- α-cristobalite SiO2(101) with 4.9 single silanols per nm², Cl atom (in Cl2Si; bonded to Si; one of 2 alike) of the adsorbed product of the step O-Si(nPr)Cl2* + H → O-SiCl2* + C3H8 (earlier: Si(nPr)Cl3 binds at O-H and loses Cl as HCl), coverage 0.61 per nm²: HSE06 ΔSCF on r2SCAN+rVV10 geometries (remark: not checked against measurements; the product may have lower forms) core-level Cl 2p3/2 binding-energy shift (relative to Cl bonded to Si in gaseous Si(nPr)Cl3) -0.37 eV
- H_fcc/Ru(0001) at θ_H = 1, Cl atom (in ClF; bonded to F, and to Ru of the surface) of reacted ClF3 (split into ClF2 (on Ru) and F (on Ru)), coverage 0.99 × 10¹⁴ cm⁻²: PBEsol ΔSCF on r2SCAN+rVV10 geometries (remark: not checked against measurements; other products may be lower) ΔBE(Cl 2p3/2) vs. Cl bonded to 3 F in gas-phase ClF3, after adding the work function Φ of the adsorbate-free surface -8.26 eV
- (-111)-oriented monoclinic HfO2 after surface hydroxylation (2.3 × 10¹⁴ terminal and 2.3 × 10¹⁴ bridging OH groups/cm²), Cl atom (in C3H7Cl2Si; bonded to Si, and to Hf of the surface) of reacted Si(nPr)Cl3 (split into C3H7Cl2Si (on Hf and O) and Cl (on Hf)), coverage 0.76 × 10¹⁴ cm⁻²: r2SCAN ΔSCF on r2SCAN+rVV10 geometries (remark: not checked against measurements; other products may be lower) core-level Cl 2p3/2 binding-energy shift (relative to Cl bonded to Si in gaseous Si(nPr)Cl3) -1.11 eV, initial-state part of the Cl 2p3/2 shift (relative to Cl bonded to Si in gaseous Si(nPr)Cl3) 0.19 eV, final-state (screening) part of the Cl 2p3/2 shift (relative to Cl bonded to Si in gaseous Si(nPr)Cl3) -1.30 eV
- 2×1-reconstructed Si(100) slab with both atoms of every dimer singly F-terminated, Cl atom (in AlCl2; bonded to Al; Cl-Al 2.13 Å) of reacted AlCl3 (split into AlCl2F (with F from the slab, on F) and Cl (on Si)), coverage 0.85 × 10¹⁴ cm⁻²: r2SCAN ΔSCF on r2SCAN+rVV10 geometries (remark: not checked against measurements; other products may be lower) Cl 2p3/2 CLS vs. Al-bonded Cl in gas-phase AlCl3 -1.54 eV, initial-state part of BE(Cl 2p3/2) − BE(2p3/2 of Al-bonded Cl in AlCl3 gas) 0.33 eV, final-state effect on the Cl 2p3/2 core-electron binding energy shift from Cl bonded to Al in gaseous AlCl3 -1.87 eV